DFT results

| compound | symmetry | system | functional | remark | result |
|---|---|---|---|---|---|
| orthorhombic As2 K1 Na1 Pd1 | Cmcm | - | r2SCAN+rVV10 | doubtful: it includes the strain energy of another functional's geometry | enthalpy of formation -0.59 eV atom⁻¹ |
| Ga4Al4Se7S | P3m1 | neutral Se-on-Ga antisite (site 3 of 4), 48-atom cell | HSE06+D3(BJ) | - | calculated widest DOS gap near the Fermi level E_F 1.131 eV; calculated gap between the highest occupied and lowest unoccupied levels 0.147 eV; total magnetization of the cell 1 μB; max. atomic spin moment m_s 0.210 μB |
| monoclinic Ge6 S3 Sn1 Te4 | Cm | neutral vacancy on the S sublattice (V_S) (next to 3 Ge), 28 atoms per supercell, pure elements as reference | DFT-r2SCAN | doubtful: it includes the strain energy of another functional's geometry | E_form 1.55 eV |
| Y8GaAl2 | P-1 | neutral Ga interstitial, 33-atom cell, from the pure elements | r2SCAN+D3(BJ)-ATM | - | E_form -0.67 eV |
| tetragonal Fe1 Rh1 Ta4(101) | P4/mcc | film thickness 7.8 Å | r2SCAN-L | - | calculated band gap E_g 0.00 eV |
| monoclinic Ag1 Au3 La4 | Pm | - | DFT-PBEsol | - | enthalpy of formation -0.66 eV atom⁻¹ |
| hexagonal Hf5 Sb3 Zn1 | P6₃/mcm | In atom occupying a Sb lattice site (In_Sb), 8.33% In doping | DFT-r2SCAN | - | a-axis lattice constant 8.561 Å; c 5.751 Å; average bond length at the dopant site (9 nearest neighbors) 3.019 Å; relative change in volume per atom 0.146 % |
| orthorhombic Ni3 Rh1 Ta2 | Amm2 | - | DFT (LDA) | doubtful: it includes the strain energy of another functional's geometry | enthalpy of formation -0.37 eV atom⁻¹ |